Simulation summary

When BeSe$_2$ (space group C2/m) (P = 2 GPa) is calculated with RPA@r2SCAN (remark: doubtful: it includes the strain energy of another functional's geometry), the enthalpy relative to the Pnnm structure is 146.8 meV/atom.